Simulation summary

crystal & case & theory & d(Cl–H) at the TS (bond formed) [angstrom] & TS bond length of the Sn–H bond that is cleaved [angstrom] & TS bond length of the Ge–Cl bond that is cleaved [angstrom] & lower bound on the imaginary frequency of the transition state [cm-1] \\
\hline
otherwise clean Ge(111)-2x2 adatom structure & reaction Cl* + H* → HCl(g) (recombinative desorption) at an adatom and the nearest rest atom (Ge-Cl and Sn-H), 1.66 nm² slab cell & r²SCAN+rVV10 & 1.62 & 1.96 & 2.65 & 502 \\